With r2SCAN, we obtain for the recoil ejection of HfBr from the surface of reconstructed m-HfO$_2$(001) (initially bare) with 2.8 per nm² of O→2 Br substitutions (outward normal recoil direction for the entire HfBr unit, held by 3 Hf-O and 1 Hf-Br bonds to the surface, Hf 2.47 Å below the uppermost atom, 1.06 nm² slab at 0 K) an avg. Bader charge (bonded O neighbors, pre-kick) of -1.26 e.